GGA-PBEsol gives Li3Lu2ScSe6 (No. 162) a minimum optical phonon frequency ω_min at the Γ point (imaginary modes negative) of 73.04 cm^-1, a direction-averaged optical dielectric constant of 8.014, a polarization-averaged long-wavelength refractive index of 2.831 and a birefringence n∥ − n⊥ relative to the optic axis of -0.359.
r²SCAN gives InAl3P2Sb2 (Cm) (-2% biaxial strain in the (001) plane) a minimum optical phonon frequency ω_min at the Γ point (imaginary modes negative) of 51.56 cm^-1.
GGA-PBEsol gives post-perovskite calcium stannate (+1% strain applied along the [100] axis) a minimum optical phonon frequency ω_min at the Γ point (imaginary modes negative) of 83.99 cm^-1, a direction-averaged optical dielectric constant of 4.368 and a polarization-averaged long-wavelength refractive index of 2.090.
MACE-MPA-0 (machine-learned potential) predicts that NaBVO4 (I-4) has a minimum optical phonon frequency ω_min at the Γ point (imaginary modes negative) of 119.1 cm^-1.
r²SCAN gives In2B2AsSb3 (No. 25) a minimum optical phonon frequency ω_min at the Γ point (imaginary modes negative) of 37.68 cm^-1.
GGA-PBEsol gives In3PSb2 (No. 119) a minimum optical phonon frequency ω_min at the Γ point (imaginary modes negative) of 35.67 cm^-1, a direction-averaged lattice contribution to the thermal conductivity at room temperature of 8.020 W/mK, a lattice contribution to the thermal conductivity normal to the c axis at room temperature of 8.689 W/mK, a κL,c(300 K) of 6.681 W/mK and a directionally averaged lattice thermal conductivity at room temperature without isotope scattering of 8.051 W/mK.
GGA-PBEsol gives Rb2AgAlBr6 (No. 225) (fixed Rb2AgAlCl6 cell) a minimum optical phonon frequency ω_min at the Γ point (imaginary modes negative) of -46.36 cm^-1 and a birefringence n∥ − n⊥ relative to the optic axis of 0.000.
PET-OMat-S (machine-learned potential) gives PdIn (No. 191) a minimum optical phonon frequency ω_min at the Γ point (imaginary modes negative) of 51.96 cm^-1.
r²SCAN+D3(BJ)-ATM gives Al2WO6 (No. 162) ((0001)-plane biaxial strain: -1.2%) a minimum optical phonon frequency ω_min at the Γ point (imaginary modes negative) of 272.4 cm^-1, a direction-averaged optical dielectric constant of 4.820, a polarization-averaged long-wavelength refractive index of 2.195 and a birefringence n∥ − n⊥ relative to the optic axis of 0.176.
HSE predicts that cobalt monoboride (No. 63) (+1.12% [010]/[100] shear strain) has a minimum optical phonon frequency ω_min at the Γ point (imaginary modes negative) of 161.6 cm^-1.
r²SCAN gives CaGaAlSe2S2 (P21) (+1.6% biaxial strain in the (010) plane, other dimensions held) a minimum optical phonon frequency ω_min at the Γ point (imaginary modes negative) of 39.90 cm^-1, a direction-averaged optical dielectric constant of 4.947 and a polarization-averaged long-wavelength refractive index of 2.224.
GGA-PBEsol gives magnesium orthovanadate (No. 64) (+3.6% strain applied along the [001] axis) a minimum optical phonon frequency ω_min at the Γ point (imaginary modes negative) of 133.2 cm^-1, a direction-averaged optical dielectric constant of 3.788 and a polarization-averaged long-wavelength refractive index of 1.946.
PET-OMat-S (machine-learned potential) gives CsBr2 (No. 12) a minimum optical phonon frequency ω_min at the Γ point (imaginary modes negative) of 14.00 cm^-1.
BLYP gives Cs2CaMgAs2 (P-4m2) a minimum optical phonon frequency ω_min at the Γ point (imaginary modes negative) of 44.84 cm^-1.
MACE-MPA-0 (machine-learned potential) gives indium antimonide-IV (No. 63) (remark: doubtful: it relaxed to a cell whose proportions differ from the given one's by over 8%) a minimum optical phonon frequency ω_min at the Γ point (imaginary modes negative) of 15.15 cm^-1.
GFN1-xTB (tight binding) predicts that PbSiGe6 (No. 82) ((001)-plane biaxial strain: +2%) has a minimum optical phonon frequency ω_min at the Γ point (imaginary modes negative) of 52.30 cm^-1.